DFT results

Within DFT (PBEsol), Ga impurity at the Σ5 (310)[001] symmetric tilt grain boundary in face-centered cubic Cu (one solute atom per 0.81 nm²) (remark: the same calculation in r2SCAN missed its lab check) is found to have a segregation energy from a substitutional site in bulk Cu (negative if bound) (most stable site) of -0.21 eV.